Q: What does r2SCAN on r2SCAN+rVV10 geometries give for a C atom (in C4H12NSi; bonded to 3 H and C; one of 3 alike) of the adsorbed product of the step SiH2(NHtBu)2 → SiH2(NHtBu)* + NHtBu* on pristine TiN(100) (surface coverage 0.86 nm⁻²) (remark: the program warned about the relaxation's electronic state; the product may have lower forms; the hole is probably overscreened in this small cell)?
A: The atoms-in-molecules (AIM) charge on C with the core vacancy present and its charge counted is -1.12 e and the adsorbate Bader electron gain in the core-hole state (overstates charge transfer) is 0.63.

Q: What does PBEsol give for the band of the C-C stretch of CH2 bonded to C and Ir (one mode per cell) at the reacting site after the step Ru(EtCp)2 → C14H17Ru* + H* (Ru(EtCp)2 dissociates at a C-H bond of an ethyl's CH3) on Ir(111) with a (2×2) O adlayer at quarter-monolayer coverage in fcc hollows (computational cell 1.0 nm² in area) (remark: such values missed their lab check in r2SCAN+rVV10; the product may have lower forms)?
A: The harmonic wavenumber is 1006 cm-1.

Task: estimate the PBEsol result for one adsorbed Co atom on an V(110) substrate (remark: the same calculation in r2SCAN+rVV10 missed its lab check on metal adatoms; functionals disagree on its spin).
Answer: adsorption energy relative to the free atom (negative = bound) -5.520 eV

Task: estimate the ωB97X-D3(BJ) result for gaseous CrO2(NEtMe)2 (name: bis(ethylmethylamido)dioxochromium).
Answer: ZPE correction 6.277 eV

Task: estimate the rev-vdW-DF2 result for CH2CH2OH on acac-precovered Rh(111) (1.9 acac/nm²) (1.57 nm² cell, acac: acetylacetonate) (remark: this method missed its lab check on clean surfaces; the clean surface's cell may differ in width).
Answer: ΔE_ads relative to the clean surface (positive = weaker adsorption) -0.24 eV

Task: estimate the HSE06 result for a regular Si-O bond near the Al2O3/4H-SiC(0001) interface (0.0 Å into the amorphous Al2O3 from interface 1, the Si face, (0001), of 4H-SiC against Al2O3, total charge 0, reaction: Si-O + H2 → Si-H + H-O) (remark: one path at one site in one model; not checked against measurements).
Answer: activation energy of the forward reaction 2.31 eV, activation energy for the reverse reaction, Ea,r 1.15 eV and ΔE_rxn 1.17 eV

Task: estimate the HSE06 ΔSCF on r2SCAN+rVV10 geometries result for a Cl atom (in Cl3Ti; bonded to Ti; one of 3 alike) of the adsorbed product of the step TiCl4 → TiCl3* + Cl* on pristine InP(110) (surface coverage 0.68 nm⁻²) (remark: not checked against measurements; the product may have lower forms).
Answer: Cl 2p3/2 core-level shift (CLS) from the line of Cl bound to Ti in gas-phase TiCl4 -1.57 eV

Q: What does r2SCAN+rVV10 give for initially bare Ta(110), after adsorbing 19.6 O per nm² (0.92 nm² cell) (remark: a rebuilt layer, which a real surface needn't reach; from a provisional projection)?
A: The average O-Ta ICOHP for added O bonded to 5 Ta (at least one of them more than 0.6 Å above the O) is -3.33 eV and the mean oxygen–tantalum bond order from ICOBI for added oxygen that is 5-fold coordinated by tantalum and sits over 0.6 Å below at least one of those atoms is 0.37.